First-principles data

gas-phase ion-pair formation e⁻ + SiMe3(StBu) → SiMe3⁺ + StBu⁻ + e⁻ by r²SCAN-D4//ωB97X-D3(BJ) (remark: not checked against measurements) -> thermochemical threshold at 0 K 7.98 eV
gas-phase dissociative ionization e⁻ + GeH2(thf) → GeH(thf)⁺ + H + 2 e⁻, thf: tetrahydrofuran by ωB97M-V//ωB97X-D3(BJ) (remark: not checked against measurements) -> thermochemical threshold at 0 K 8.77 eV
gas-phase ion-pair formation e⁻ + Si(O)MeCl → SiOCl⁻ + CH3⁺ + e⁻ by PBE0-D3(BJ)//ωB97X-D3(BJ) (remark: not checked against measurements) -> thermochemical threshold at 0 K 10.55 eV
gas-phase ion-pair formation e⁻ + Te(iPr)F → Te(iPr)⁺ + F⁻ + e⁻ by CCSD(T)//ωB97X-D3(BJ) (remark: not checked against measurements) -> thermochemical threshold at 0 K 8.36 eV
dissociative electron attachment to gas-phase CF₃CHFCF₃ producing CF₃CHF⁻ and CF₃, parent molecule: 1,1,1,2,3,3,3-heptafluoropropane by PBE0-D3(BJ)//ωB97X-D3(BJ) (remark: not checked against measurements) -> thermochemical threshold at 0 K 2.44 eV
gas-phase ion-pair formation e⁻ + ZrCpH3 → ZrH3⁺ + Cp⁻ + e⁻ by CCSD(T)//ωB97X-D3(BJ) (remark: not checked against measurements) -> thermochemical threshold at 0 K 10.43 eV
dissociative electron attachment to gas-phase CF₃OO forming O₂⁻ and CF₃, parent molecule: trifluoromethylperoxyl radical by CCSD(T)//ωB97X-D3(BJ) (remark: not checked against measurements) -> thermochemical threshold at 0 K 1.28 eV
the gas-phase dissociative ionization e⁻ + MoCl(CO)4 → Mo(CO)4 + Cl⁺ + 2 e⁻ by B2GP-PLYP-D3(BJ)//ωB97X-D3(BJ) (remark: not checked against measurements) -> thermochemical threshold at 0 K 15.86 eV